Computed values

Task: estimate the PBEsol ΔSCF on r2SCAN+rVV10 geometries result for an N atom (bonded to 2 C and Hf; N-C 1.45 to 1.46 Å, N-Hf 2.06 Å) of intact adsorbed Hf(NEtMe)4 on bare Cu(111) (coverage 0.67 per nm²) (remark: its lab check passed, but had no case like this; the hole is probably overscreened in this small cell; a charge-transfer final state, so the main line may lie higher).
Answer: BE(N 1s) relative to the Fermi edge with single-line experimental calibration 398.06 eV

Q: What does r2SCAN ΔSCF on HSE06 geometries give for an added N atom (bonded to 1 In at 2.07 Å and 3 Hf at 2.12 to 2.23 Å; 1.6 Å into the amorphous HfO2 from the interface) at an O vacancy with 2 N in place of 2 O beside it (charge +6; 1.3 Å into the amorphous In2O3 from the interface) in a stack of a-HfO$_{2}$ on a-In$_{2}$O$_{3}$ (remark: atoms' shifts narrowly missed their lab check; one small model of the interface; includes a wider rearrangement of the stack; an unsure alignment; atoms move off their sites)?
A: The N 1s core-level binding energy referenced to the a-In$_{2}$O$_{3}$ VBM (calibrated against one experimental line) is 394.58 eV.

Q: What does r2SCAN ΔSCF on r2SCAN+rVV10 geometries give for an N atom (bonded to 2 H and C, and to Rh of the surface) of intact adsorbed tBuNH2 on bare Rh(111) (coverage 1.01 per nm²) (remark: its lab check passed, but had no case like this)?
A: The BE(N 1s) relative to the Fermi edge with single-line experimental calibration is 399.55 eV.

Task: estimate the r2SCAN ΔSCF on r2SCAN+rVV10 geometries result for an N atom (in C6H18HfN3; bonded to 2 C and Hf; one of 3 alike) of the adsorbed product of the step C-H* + Hf(NMe2)4 → C-Hf(NMe2)3* + HNMe2 on diamond(111), with one H on each top C atom (coverage 1.14 per nm²) (remark: its lab check passed, but had no case like this; the product may have lower forms).
Answer: BE(N 1s) relative to E$_{vac}$ of the surface prior to adsorption (single-line experimental calibration) 402.51 eV

Q: What does r2SCAN ΔSCF on r2SCAN+rVV10 geometries give for a surface N atom (bonded to 3 Al, and to Si of the adsorbate; 0.2 Å above the adsorbate-free surface's top heavy atom) beside reacted SiMe3(NHSiMe3) (split into C5H16NSi2 (on Al and N) and CH3 (on Al)) on clean (10$\bar{1}$0)-oriented AlN surface (coverage 0.59 per nm²) (remark: its lab check passed, but had no case like this; other products may be lower)?
A: The BE(N 1s) relative to E$_{vac}$ of the surface prior to adsorption (single-line experimental calibration) is 401.99 eV, the binding energy offset of the nitrogen 1s photoemission peak from the substrate's own peak is 0.88 eV, the initial-state component of the N 1s binding energy shift with respect to the substrate line is 0.72 eV and the final-state (screening) contribution to the N 1s binding energy shift from the substrate line is 0.16 eV.

Task: estimate the r2SCAN ΔSCF on r2SCAN+rVV10 geometries result for a surface N atom (bonded to 5 Ti, and to Zn of the adsorbate; level with the adsorbate-free surface's top heavy atom) beside intact adsorbed ZnMe2 on clean (100)-oriented TiN surface (coverage 0.86 per nm²) (remark: its lab check passed, but had no case like this).
Answer: BE(N 1s) relative to the Fermi edge with single-line experimental calibration 397.08 eV, binding energy offset of the nitrogen 1s photoemission peak from the substrate's own peak -0.14 eV, initial-state component of the N 1s binding energy shift with respect to the substrate line -0.09 eV and final-state (screening) contribution to the N 1s binding energy shift from the substrate line -0.05 eV

Q: What does r2SCAN ΔSCF on r2SCAN+rVV10 geometries give for an N atom (bonded to 2 C and Si) of intact adsorbed SiH3(NiPr2) on pristine (101) facet of anatase TiO$_{2}$ (coverage 0.86 per nm²) (remark: its lab check passed, but had no case like this)?
A: The BE(N 1s) relative to E$_{vac}$ of the surface prior to adsorption (single-line experimental calibration) is 403.50 eV.

Task: estimate the r2SCAN ΔSCF result for an N atom (bonded to 6 Ti at 2.08 to 2.23 Å; 3.0 Å from the defect's centre; 2.1 Å into the electrode from the electrode's other outer plane) at O on N's site (4.2 Å into the electrode from the electrode's outer plane) in a stack of metal-insulator-metal stack of monoclinic (010) HfO$_{2}$ with (001) TiN electrodes (remark: atoms' shifts narrowly missed their lab check; one small model of the interface; the stack has a lower, rebuilt form).
Answer: N 1s XPS peak position in binding energy (E$_{F}$ = 0, calibrated to one measured peak) 397.16 eV and N 1s core-level shift relative to the mean binding energy inside the defect-free electrode 0.12 eV

Task: estimate the r2SCAN ΔSCF on r2SCAN+rVV10 geometries result for an N atom (bonded to 2 H and N) of intact adsorbed N2H4 on clean p(2×2)-reconstructed Si$_{0.5}$Ge$_{0.5}$(100) surface with asymmetric dimers (coverage 0.82 per nm²) (remark: one random arrangement of the alloy; less sure, as electrons probably drifted into a level that the hole pulls down).
Answer: BE(N 1s) relative to E$_{vac}$ of the surface prior to adsorption (single-line experimental calibration) 405.45 eV

Task: estimate the PBEsol ΔSCF on r2SCAN+rVV10 geometries result for a surface N atom (bonded to 3 Ta, and to Ta of the adsorbate; 0.2 Å above the adsorbate-free surface's top heavy atom) beside the adsorbed product of the step N-TaCl4* + NH2 → N-TaCl3(NH2)* + Cl (earlier: TaCl5 binds at N-H and loses Cl as HCl) on θ-TaN(0001), with a full layer of NH in the places of the next N (coverage 1.12 per nm²) (remark: its lab check passed, but had no case like this; an idealized termination; the slab is probably too thin, so it may be 0.4 eV off; the product may have lower forms).
Answer: BE(N 1s) relative to the Fermi edge with single-line experimental calibration 396.90 eV and binding energy offset of the nitrogen 1s photoemission peak from the substrate's own peak -1.33 eV

Task: estimate the HSE06 ΔSCF on r2SCAN+rVV10 geometries result for a surface N atom (bonded to 2 Si, and to Zn of the adsorbate; level with the adsorbate-free surface's top heavy atom; one of 2 alike) beside intact adsorbed ZnEt2 on clean β-Si$_{3}$N$_{4}$(10$\bar{1}$0) surface (coverage 0.76 per nm²) (remark: its lab check passed, but had no case like this; at best metastable, as a reacted form is lower).
Answer: BE(N 1s) relative to E$_{vac}$ of the surface prior to adsorption (single-line experimental calibration) 401.52 eV and binding energy offset of the nitrogen 1s photoemission peak from the substrate's own peak -2.07 eV

Task: estimate the PBEsol ΔSCF on r2SCAN+rVV10 geometries result for an N atom (in C4H12NOSi; bonded to H, C and Si; accepting an H bond from O, donating an H bond to O) of the adsorbed product of the step O-SiH2(NHtBu)* + OH → O-SiH(NHtBu)(OH)* + H (earlier: SiH2(NHtBu)2 binds at O-H and loses NHtBu as tBuNH2) on α-cristobalite SiO2(101) with 4.9 single silanols per nm² (coverage 0.61 per nm²) (remark: its lab check passed, but had no case like this; the product may have lower forms).
Answer: BE(N 1s) relative to E$_{vac}$ of the surface prior to adsorption (single-line experimental calibration) 404.10 eV

Task: estimate the r2SCAN ΔSCF on r2SCAN+rVV10 geometries result for an N atom (bonded to 2 H and C, and to Hf of the surface; donating an H bond to O) of intact adsorbed aniline on hydroxylated ($\bar{1}$11) facet of m-HfO$_{2}$ bearing 2.3 terminal and 2.3 bridging OH groups plus 2.3 adsorbed H$_{2}$O per nm² (coverage 0.76 per nm²) (remark: its lab check passed, but had no case like this).
Answer: BE(N 1s) relative to E$_{vac}$ of the surface prior to adsorption (single-line experimental calibration) 405.00 eV

Task: estimate the PBEsol ΔSCF on r2SCAN+rVV10 geometries result for an N atom (bonded to C and Ta) of intact adsorbed Ta(NtBu)(NEt2)3 on bare Si(100) p(2×2) surface with tilted dimers (coverage 0.42 per nm²) (remark: its lab check passed, but had no case like this; at best metastable, as a reacted form is lower).
Answer: BE(N 1s) relative to E$_{vac}$ of the surface prior to adsorption (single-line experimental calibration) 402.49 eV

Q: What does PBEsol ΔSCF on r2SCAN+rVV10 geometries give for an N atom (in C6H18HfN3; bonded to 2 C and Hf) of the adsorbed product of the step Hf(NMe2)3* → Hf(NMe2)2* + NMe2* (earlier: Hf(NMe2)4 dissociates at its bond to NMe2) on bare Ge(100) p(2×2) surface with tilted dimers (coverage 0.78 per nm²) (remark: its lab check passed, but had no case like this; the product may have lower forms; less sure, as electrons probably drifted into a level that the hole pulls down)?
A: The BE(N 1s) relative to E$_{vac}$ of the surface prior to adsorption (single-line experimental calibration) is 403.55 eV.

Task: estimate the PBEsol ΔSCF on r2SCAN+rVV10 geometries result for an N atom (in C9H24HfN3; bonded to 2 C and Hf) of the adsorbed product of the step O-H* + Hf(NEtMe)4 → O-Hf(NEtMe)3* + HNEtMe on chlorinated α-Al$_{2}$O$_{3}$(0001) surface with 5.1 nm⁻² terminal Cl and 5.1 nm⁻² bridging OH (coverage 0.73 per nm²) (remark: its lab check passed, but had no case like this; the product may have lower forms).
Answer: BE(N 1s) relative to E$_{vac}$ of the surface prior to adsorption (single-line experimental calibration) 404.89 eV

Q: What does HSE06 ΔSCF on r2SCAN+rVV10 geometries give for a surface N atom (bonded to 3 Ga, and to Ti of the adsorbate; 0.1 Å above the adsorbate-free surface's top heavy atom) beside intact adsorbed Ti(NMe2)4 on bare GaN(10-10) (coverage 1.01 per nm²) (remark: its lab check passed, but had no case like this; partly dissociated, with a bond stretched by over 18%)?
A: The BE(N 1s) relative to E$_{vac}$ of the surface prior to adsorption (single-line experimental calibration) is 401.64 eV and the binding energy offset of the nitrogen 1s photoemission peak from the substrate's own peak is -0.15 eV.

Task: estimate the PBEsol ΔSCF on r2SCAN+rVV10 geometries result for an N atom (bonded to 2 C and Si) of intact adsorbed SiH2(NEt2)2 on a-InGaZnO$_{4}$ with OH coverage of 6.9 nm⁻² (coverage 0.43 per nm²) (remark: its lab check passed, but had no case like this; one small patch, and a learned potential made the glass; the surface is metastable, as it has a lower form; at best metastable, as a reacted form is lower; a bond of the surface opens).
Answer: BE(N 1s) relative to E$_{vac}$ of the surface prior to adsorption (single-line experimental calibration) 402.66 eV

Q: What does r2SCAN ΔSCF on r2SCAN+rVV10 geometries give for an N atom (in C8H26HfN4; bonded to H, 2 C and Hf; donating an H bond to O; one of 2 alike) of reacted Hf(NMe2)4 (turned into C8H26HfN4 (with H2 from the slab, on O)) on amorphous Ta2O5 with 4.7 OH per nm² (coverage 0.79 per nm²) (remark: its lab check passed, but had no case like this; one small patch, and a learned potential made the glass; the surface is metastable, as it has a lower form; other products may be lower)?
A: The BE(N 1s) relative to E$_{vac}$ of the surface prior to adsorption (single-line experimental calibration) is 404.84 eV.

Q: What does RPBE ΔSCF on r2SCAN+rVV10 geometries give for an N atom (bonded to C and Mo, and to 2 Ru of the surface) of intact adsorbed Mo(NtBu)2(NMe2)2 on Ru(0001) (clean surface) (coverage 0.63 per nm²) (remark: its lab check passed, but had no case like this; partly dissociated, with a bond stretched by over 18%)?
A: The BE(N 1s) relative to the Fermi edge with single-line experimental calibration is 397.16 eV.

Task: estimate the r2SCAN ΔSCF on HSE06 geometries result for an added N atom (bonded to 1 O at 1.54 Å and 3 Al at 1.89 to 1.96 Å; 5.3 Å into the amorphous Al2O3 from the interface) at an O vacancy with added N (charge +1; 5.3 Å into the amorphous Al2O3 from the interface) in a stack of amorphous Al2O3 on amorphous InGaZn4O7 (remark: atoms' shifts narrowly missed their lab check; one small model of the interface; a final state kept from drawing electrons into an empty level).
Answer: core-level N 1s binding energy (on a scale that puts the mean O 1s line of the amorphous Al2O3 at 531 eV, calibrated to one measured line of each element) 399.07 eV

Task: estimate the HSE06 ΔSCF on r2SCAN+rVV10 geometries result for an N atom (in C8H21N2Si; bonded to H, C and Si; donating an H bond to O) of reacted SiH2(NHtBu)2 (split into C8H21N2Si (on Cu and O) and OH (with O from the slab, with no bond to the surface)) on clean (111)-oriented Cu$_{2}$O surface (coverage 0.81 per nm²) (remark: its lab check passed, but had no case like this; another termination may be more stable; the surface is metastable, as it has a lower form; includes a rearrangement of the slab; other products may be lower).
Answer: BE(N 1s) relative to E$_{vac}$ of the surface prior to adsorption (single-line experimental calibration) 403.65 eV

Q: What does HSE06 ΔSCF on r2SCAN+rVV10 geometries give for an N atom (in C6H18N3Zr; bonded to 2 C and Zr; one of 3 alike) of the adsorbed product of the step O-H* + Zr(NMe2)4 → O-Zr(NMe2)3* + HNMe2 on hydroxylated hexagonal (wurtzite) ZnO(10$\bar{1}$0) with terminal OH at 3.0, bridging OH at 3.0 and H$_{2}$O at 3.0 per nm² (coverage 0.75 per nm²) (remark: its lab check passed, but had no case like this; the product may have lower forms)?
A: The BE(N 1s) relative to E$_{vac}$ of the surface prior to adsorption (single-line experimental calibration) is 402.17 eV.

Q: What does RPBE ΔSCF on r2SCAN+rVV10 geometries give for an N atom (bonded to 2 C and Al) of intact adsorbed Al(NMe2)3 on adsorbate-free (111) surface of CoSi$_{2}$ with Si/Co/Si as its top three atomic layers (coverage 0.91 per nm²) (remark: its lab check passed, but had no case like this; the hole is probably overscreened in this small cell)?
A: The BE(N 1s) relative to the Fermi edge with single-line experimental calibration is 397.69 eV.